rock-salt ScN [Fm-3m], (001) surface, 13.5 Å film | LAK (remark: doubtful: it includes the strain energy of another functional's geometry) | γ$_{surf}$: 1.3 J m-2
InCsI2(10-10) slab [P-3m1], 9.0 Å thick film | PBEsol (remark: doubtful: it includes the strain energy of another functional's geometry) | γ$_{surf}$: 0.1 J m-2
lautite (CuAsS) [Pnma], (100)-oriented surface, 5.6 Å film | LDA | γ$_{surf}$: 0.6 J m-2
(100)-oriented SiO$_{2}$ surface [Pna2$_{1}$], 5.1 Å film | Vashishta (force field) | γ$_{surf}$: 0.5 J m-2; vs experimental value: SiO2 (phase not stated): mean surface energy 0.2577 J/m² (powder, filler surface in air, sum of dispersion and polar components, gravimetric wetting measurement)
(11-20)-oriented CuPt-ordered In$_{0.5}$Ga$_{0.5}$Sb surface [R3m], 9.1 Å film | PET-OMAD-S (machine-learned potential) | γ$_{surf}$: 0.4 J m-2
(111)-oriented antifluorite Li$_{2}$S surface, 9.9 Å film | MACE-MPA-0+D3(BJ) (machine-learned potential) | γ$_{surf}$: 0.6 J m-2
(010)-oriented ordered Cs$_{0.5}$Rb$_{0.5}$LuSe$_{2}$ surface [C2/m], 6.3 Å film | PBE | γ$_{surf}$: 0.5 J m-2
(001)-oriented rocksalt HfN surface [Fm-3m], 4.5 Å film | WC (remark: doubtful: it includes the strain energy of another functional's geometry) | γ$_{surf}$: 1.7 J m-2
(10-10)-oriented Hf$_{2}$ZrC$_{3}$ surface [P-3m1], 5.7 Å film | MACE-MPA-0 (machine-learned potential) | γ$_{surf}$: 3.6 J m-2
breithauptite (NiSb) [P6$_{3}$/mmc], (10-10)-oriented surface, 13.6 Å film | PBEsol | γ$_{surf}$: 1.0 J m-2
(110)-oriented B2 RbBr surface, 8.6 Å film | PBEsol | γ$_{surf}$: 0.2 J m-2
(100)-oriented Al$_{5}$NP$_{4}$ surface [Imm2], 3.7 Å film | PBE+D3(BJ) (remark: doubtful: it includes the strain energy of another functional's geometry) | γ$_{surf}$: 0.9 J m-2
(010)-oriented monoclinic NaOH surface, 5.1 Å film | r²SCAN | γ$_{surf}$: 0.6 J m-2
(11-20)-oriented RhCo surface [P-6m2], 8.0 Å film | LDA (remark: doubtful: it includes the strain energy of another functional's geometry) | γ$_{surf}$: 2.9 J m-2
(10-10)-oriented CoPd surface [R-3m], 6.1 Å film | MEAM (force field) | γ$_{surf}$: 2.0 J m-2
(311)-oriented body-centered cubic V surface, 4.1 Å film | PBE | γ$_{surf}$: 2.7 J m-2; vs experimental value: V (bcc, Im-3m): mean surface energy 2.5 J/m²
(100)-oriented RuFe$_{2}$ surface [Fmmm], 4.3 Å film | PBE | γ$_{surf}$: 2.6 J m-2
NbAs2 [C2/m], (100) surface, 4.1 Å film | PBEsol | γ$_{surf}$: 1.3 J m-2
(110)-oriented HfTaNbC$_{3}$ surface [I4mm], 9.1 Å film | PBE | γ$_{surf}$: 1.4 J m-2
(11-20)-oriented Li$_{4}$Cu$_{2}$AgAl surface [R-3m], 8.5 Å film | PET-OMat-S (machine-learned potential) | γ$_{surf}$: 0.5 J m-2
(11-20)-oriented ordered Na$_{0.5}$Li$_{0.5}$Cl surface [R-3m], 11.3 Å film | r²SCAN | γ$_{surf}$: 0.3 J m-2
(11-20)-oriented CoZnAsBr surface [R3m], 3.5 Å film | LDA | γ$_{surf}$: 0.5 J m-2
GeSiO4 [P-421m], (100) surface, 6.5 Å film | PBEsol | γ$_{surf}$: 1.2 J m-2
Ga2AlAs2Sb [P3m1], (11-20) surface, 4.1 Å film | PBEsol | γ$_{surf}$: 0.5 J m-2